At the r²SCAN shifted to the HSE06 gap + SOC level, Bi2SiO5 (space group Cmc2_1) shows a refractive index at long wavelengths of 2.15, an electronic permittivity of 4.63, a refractive index at 589 nm of 2.22, a birefringence at long wavelengths of 0.090, a birefringence at 589 nm of 0.101 and a Abbe number of 23.
At the r²SCAN shifted to the HSE06 gap + SOC level, Ca3PbSe4 (space group Cmmm) shows a refractive index at long wavelengths of 2.58, an electronic permittivity of 6.67, a refractive index at 589 nm of 2.83, a birefringence at long wavelengths of 0.021, a birefringence at 589 nm of 0.052 and an onset of direct absorption at 1 per μm of 2.58 eV.
According to r²SCAN+rVV10 shifted to the HSE06 gap, C13H10FNO4S (space group Pc) has a refractive index at long wavelengths of 1.81, an electronic permittivity of 3.27, a refractive index at 589 nm of 1.87, a birefringence at long wavelengths of 0.329, a birefringence at 589 nm of 0.393 and a Abbe number of 17.
According to r²SCAN+U shifted to the HSE06 gap, PaNbMoO6 (space group P-31c) has a refractive index at long wavelengths of 2.57, an electronic permittivity of 6.61, a refractive index at 589 nm of 2.40, a birefringence at long wavelengths of 0.447, a birefringence at 589 nm of 0.676 and an onset of direct absorption at 1 per μm of 1.12 eV.
According to r²SCAN+U+rVV10 shifted to the HSE06 gap, V2O3F3 (space group Cm) has a refractive index at long wavelengths of 2.02, an electronic permittivity of 4.09, a refractive index at 589 nm of 2.09, a birefringence at long wavelengths of 0.192, a birefringence at 589 nm of 0.230 and a Abbe number of 19.
At the r²SCAN shifted to the HSE06 gap level, ordered Mg0.875Cd0.0625Zn0.0625O (space group P4/mmm) shows a refractive index at long wavelengths of 1.74, an electronic permittivity of 3.03, a refractive index at 589 nm of 1.76, a birefringence at long wavelengths of 0.009, a birefringence at 589 nm of 0.010 and a Abbe number of 56.
At the r²SCAN shifted to the HSE06 gap level, Na3Cd2SbO6 (space group C2/m) shows a refractive index at long wavelengths of 1.85, an electronic permittivity of 3.43, a refractive index at 589 nm of 1.89, a birefringence at long wavelengths of 0.069, a birefringence at 589 nm of 0.076 and a Abbe number of 28.
At the r²SCAN shifted to the HSE06 gap level, Na2BaSiO4 (space group I-42m) shows a refractive index at long wavelengths of 1.67, an electronic permittivity of 2.78, a refractive index at 589 nm of 1.69, a birefringence at long wavelengths of 0.031, a birefringence at 589 nm of 0.033 and a Abbe number of 52.
According to r²SCAN shifted to the HSE06 gap, Sm3OsO7 (space group Cmcm) has a refractive index at long wavelengths of 2.22, an electronic permittivity of 4.91, a refractive index at 589 nm of 2.35, a birefringence at long wavelengths of 0.101, a birefringence at 589 nm of 0.214 and an onset of direct absorption at 1 per μm of 2.64 eV.
At the r²SCAN+rVV10 shifted to the HSE06 gap level, MgICl (space group C2/m) shows a refractive index at long wavelengths of 1.91, an electronic permittivity of 3.64, a refractive index at 589 nm of 1.95, a birefringence at long wavelengths of 0.035, a birefringence at 589 nm of 0.041 and a Abbe number of 30.
According to r²SCAN+U+rVV10 shifted to the HSE06 gap, LiTi2I6 (space group P-1) has a refractive index at long wavelengths of 2.25, an electronic permittivity of 5.06, a refractive index at 589 nm of 2.36, a birefringence at long wavelengths of 0.165, a birefringence at 589 nm of 0.211 and an onset of direct absorption at 1 per μm of 1.33 eV.
According to r²SCAN+rVV10 shifted to the HSE06 gap, HgC4N2H4Br2 (space group C2/m) has a refractive index at long wavelengths of 1.95, an electronic permittivity of 3.80, a refractive index at 589 nm of 2.02, a birefringence at long wavelengths of 0.214, a birefringence at 589 nm of 0.251 and a Abbe number of 17.
At the r²SCAN+rVV10 shifted to the HSE06 gap level, FrMnP (space group P4/nmm) shows a refractive index at long wavelengths of 2.96, an electronic permittivity of 8.74, a refractive index at 589 nm of 3.54, a birefringence at long wavelengths of 0.250, a birefringence at 589 nm of 0.001 and an onset of direct absorption at 1 per μm of 1.27 eV.
At the r²SCAN+rVV10 shifted to the HSE06 gap level, PbUTaS6 (space group P-31c) shows a refractive index at long wavelengths of 3.16, an electronic permittivity of 9.99, a refractive index at 589 nm of 4.16, a birefringence at long wavelengths of 0.094, a birefringence at 589 nm of 0.201 and an onset of direct absorption at 1 per μm of 1.42 eV.
At the r²SCAN+rVV10 shifted to the HSE06 gap level, ordered Ba1.5Ca0.5PBr (space group Cm) shows a refractive index at long wavelengths of 2.31, an electronic permittivity of 5.33, a refractive index at 589 nm of 2.72, a birefringence at long wavelengths of 0.028, a birefringence at 589 nm of 0.156 and an onset of direct absorption at 1 per μm of 2.03 eV.
At the r²SCAN+U shifted to the HSE06 gap level, LaFeO3 (space group Imma) shows a refractive index at long wavelengths of 2.24, an electronic permittivity of 5.03, a refractive index at 589 nm of 2.32, a birefringence at long wavelengths of 0.055, a birefringence at 589 nm of 0.058 and a Abbe number of 20.
At the r²SCAN+U shifted to the HSE06 gap level, Sr2TaVO6 (space group I4/m) shows a refractive index at long wavelengths of 2.11, an electronic permittivity of 4.44, a refractive index at 589 nm of 2.17, a birefringence at long wavelengths of 0.014, a birefringence at 589 nm of 0.014 and an onset of direct absorption at 1 per μm of 4.15 eV.
According to r²SCAN+rVV10 shifted to the HSE06 gap, Ne (space group Fm-3m) has a refractive index at long wavelengths of 1.16, an electronic permittivity of 1.34, a refractive index at 589 nm of 1.16, a Abbe number of 270, an onset of direct absorption at 1 per μm of 14.92 eV and a computed onset above band gap of 0.00 eV.
At the r²SCAN+rVV10 shifted to the HSE06 gap level, Cs2Pr2ZrSe6 (space group C2/m) shows a refractive index at long wavelengths of 2.36, an electronic permittivity of 5.59, a refractive index at 589 nm of 2.61, a birefringence at long wavelengths of 0.187, a birefringence at 589 nm of 0.313 and an onset of direct absorption at 1 per μm of 2.87 eV.
At the r²SCAN shifted to the HSE06 gap level, Cs3Ir2O6 (space group R-3) shows a refractive index at long wavelengths of 2.87, an electronic permittivity of 8.23, a refractive index at 589 nm of 1.81, a birefringence at long wavelengths of 2.060, a birefringence at 589 nm of 0.299 and an onset of direct absorption at 1 per μm of 1.23 eV.
According to r²SCAN+U+rVV10 shifted to the HSE06 gap, Cs3CoCl7 (space group P2_1/c) has a refractive index at long wavelengths of 2.15, an electronic permittivity of 4.62, a refractive index at 589 nm of 2.66, a birefringence at long wavelengths of 0.158, a birefringence at 589 nm of 1.430 and an onset of direct absorption at 1 per μm of 1.30 eV.
According to r²SCAN shifted to the HSE06 gap, YAgW2O8 (space group P1) has a refractive index at long wavelengths of 2.15, an electronic permittivity of 4.64, a refractive index at 589 nm of 2.22, a birefringence at long wavelengths of 0.179, a birefringence at 589 nm of 0.209 and a Abbe number of 23.
At the r²SCAN shifted to the HSE06 gap level, ZnSnF4 (space group P1) shows a refractive index at long wavelengths of 1.73, an electronic permittivity of 3.00, a refractive index at 589 nm of 1.77, a birefringence at long wavelengths of 0.095, a birefringence at 589 nm of 0.124 and a Abbe number of 24.
At the r²SCAN shifted to the HSE06 gap level, ordered Ga0.5Al1.5O3 (space group P-1) shows a refractive index at long wavelengths of 1.73, an electronic permittivity of 2.98, a refractive index at 589 nm of 1.74, a birefringence at long wavelengths of 0.011, a birefringence at 589 nm of 0.011 and a Abbe number of 68.
According to r²SCAN shifted to the HSE06 gap + SOC, Rb2PoBr6 (space group I4/m) has a refractive index at long wavelengths of 2.17, an electronic permittivity of 4.70, a refractive index at 589 nm of 2.46, a birefringence at long wavelengths of 0.018, a birefringence at 589 nm of 0.049 and an onset of direct absorption at 1 per μm of 2.61 eV.
According to r²SCAN+rVV10 shifted to the HSE06 gap, Rb6AuH2Cl3 (space group C2/m) has a refractive index at long wavelengths of 1.67, an electronic permittivity of 2.78, a refractive index at 589 nm of 1.72, a birefringence at long wavelengths of 0.014, a birefringence at 589 nm of 0.023 and a Abbe number of 19.
According to r²SCAN shifted to the HSE06 gap + SOC, Cs2Rb2PuO6 (space group C2/m) has a refractive index at long wavelengths of 1.82, an electronic permittivity of 3.30, a refractive index at 589 nm of 1.90, a birefringence at long wavelengths of 0.034, a birefringence at 589 nm of 0.049 and an onset of direct absorption at 1 per μm of 2.71 eV.
At the r²SCAN shifted to the HSE06 gap level, NaPa2WO8 (space group Cmmm) shows a refractive index at long wavelengths of 2.32, an electronic permittivity of 5.36, a refractive index at 589 nm of 2.95, a birefringence at long wavelengths of 0.331, a birefringence at 589 nm of 1.380 and an onset of direct absorption at 1 per μm of 1.37 eV.
According to r²SCAN shifted to the HSE06 gap, La6CrGe2S14 (space group P1) has a refractive index at long wavelengths of 2.46, an electronic permittivity of 6.06, a refractive index at 589 nm of 2.63, a birefringence at long wavelengths of 0.036, a birefringence at 589 nm of 0.118 and an onset of direct absorption at 1 per μm of 1.97 eV.
At the r²SCAN+U+rVV10 shifted to the HSE06 gap level, KHg2FeCl8 (space group P-1) shows a refractive index at long wavelengths of 1.94, an electronic permittivity of 3.77, a refractive index at 589 nm of 2.03, a birefringence at long wavelengths of 0.147, a birefringence at 589 nm of 0.172 and a Abbe number of 11.
According to r²SCAN+rVV10 shifted to the HSE06 gap, Ga(NO2)(NO3)4 (space group C2) has a refractive index at long wavelengths of 1.66, an electronic permittivity of 2.75, a refractive index at 589 nm of 1.69, a birefringence at long wavelengths of 0.080, a birefringence at 589 nm of 0.088 and a Abbe number of 32.
At the r²SCAN+rVV10 shifted to the HSE06 gap level, Cu(BF4)2 (space group C2/m) shows a refractive index at long wavelengths of 1.39, an electronic permittivity of 1.92, a refractive index at 589 nm of 1.39, a birefringence at long wavelengths of 0.063, a birefringence at 589 nm of 0.068 and a Abbe number of 92.